DFT results

Task: estimate the HSE06 hybrid DFT result for Ga_Si in O3 Si1 Zn1 (Ibam) (1-in-8 replacement).
Answer: cell parameter a 9.269 Å, b lattice parameter 11.12 Å, lattice constant c 5.499 Å, average distance from the dopant site to its 4 nearest neighbors 1.810 Å and lattice volume change on a per-atom basis 1.147 %

Q: What does GGA-PBEsol give for In4 Ni15 Sn1 (P4/mmm)?
A: The cell parameter a is 3.682 Å and the lattice constant c is 18.40 Å.

Task: estimate the r2SCAN meta-GGA result for As1 Ca2 Rh3 (R3̄m).
Answer: cell parameter a 5.523 Å and lattice constant c 11.92 Å

Q: What does r2SCAN meta-GGA give for Ga_Sn in stannite Cu₂HgSnSe₄ (I4̄2m) (1-in-4 replacement)?
A: The cell parameter a is 5.814 Å, the lattice constant c is 11.48 Å, the average distance from the dopant site to its 4 nearest neighbors is 2.435 Å and the lattice volume change on a per-atom basis is -1.755 %.

Task: estimate the r2SCAN meta-GGA result for Cd1 In1 P1 S1 (R3m).
Answer: cell parameter a 4.164 Å and lattice constant c 20.47 Å

Task: estimate the r²SCAN+D3(BJ) result for Te substituting for I in ZrI3 (P63/mcm) (5.56% Te).
Answer: cell parameter a 7.343 Å, lattice constant c 6.590 Å, average distance from the dopant site to its 2 nearest neighbors 2.780 Å and lattice volume change on a per-atom basis 0.547 %

Q: What does GGA-PBEsol give for As substituting for Sn in UAu2Sn (R-3m) (1 in 8)?
A: The cell parameter a is 4.907 Å, the lattice constant c is 11.98 Å, the average distance from the dopant site to its 8 nearest neighbors is 3.033 Å and the lattice volume change on a per-atom basis is -0.510 %.

Q: What does r2SCAN meta-GGA give for ordered Pt₂Ge₀.₂Si₀.₈ (P1̄)?
A: The cell parameter a is 4.114 Å, the b lattice parameter is 5.583 Å and the lattice constant c is 10.69 Å.